SnSi4C5 in P3m1
functional: PET-MAD-S 1.6 (machine-learned potential)
elastic stiffness c44: 122.9 GPa
VRH Poisson's ratio: 0.196
estimated Vickers hardness (empirical correlation): 22.50 GPa
aggregate compressional wave velocity VP: 9.674 km/s
S-wave velocity of the polycrystalline material: 5.950 km/s
θD^el: 866.4 K

HfTa2Si2C5 in R3m
functional: PET-OMAD-S (machine-learned potential)
elastic stiffness c44: 43.24 GPa
VRH Poisson's ratio: 0.333
aggregate compressional wave velocity VP: 5.840 km/s
S-wave velocity of the polycrystalline material: 2.925 km/s
θD^el: 416.8 K

MgHgCdS3 in P3m1
functional: PET-MAD-S 1.6+D3(BJ) (machine-learned potential)
elastic stiffness c44: 13.13 GPa
VRH Poisson's ratio: 0.384
aggregate compressional wave velocity VP: 4.011 km/s
S-wave velocity of the polycrystalline material: 1.744 km/s
θD^el: 202.3 K

Sc8Si4TeSe3 in R-3m
functional: PET-OMat-S (machine-learned potential)
elastic stiffness c44: 57.74 GPa
VRH Poisson's ratio: 0.261
aggregate compressional wave velocity VP: 5.547 km/s
S-wave velocity of the polycrystalline material: 3.155 km/s
θD^el: 376.6 K

Hf8In in I4/mmm
functional: MACE-MPA-0 (machine-learned potential)
elastic stiffness c44: 68.67 GPa
VRH Poisson's ratio: 0.336
aggregate compressional wave velocity VP: 3.618 km/s
S-wave velocity of the polycrystalline material: 1.798 km/s
θD^el: 213.9 K

Ti2CrN3 in I4/mmm
functional: MACE-MPA-0 (machine-learned potential)
elastic stiffness c44: 85.21 GPa
VRH Poisson's ratio: 0.283
aggregate compressional wave velocity VP: 8.460 km/s
S-wave velocity of the polycrystalline material: 4.653 km/s
θD^el: 737.7 K

CuCoS2 in P6_3/mmc
functional: MACE-MPA-0 (machine-learned potential)
elastic stiffness c44: 22.75 GPa
VRH Poisson's ratio: 0.316
aggregate compressional wave velocity VP: 5.101 km/s
S-wave velocity of the polycrystalline material: 2.645 km/s
θD^el: 349.7 K

Ag3TlGa2Te6 in I-4
functional: GGA-PBEsol
elastic stiffness c44: 21.23 GPa
VRH Poisson's ratio: 0.346
aggregate compressional wave velocity VP: 3.236 km/s
S-wave velocity of the polycrystalline material: 1.569 km/s
θD^el: 166.7 K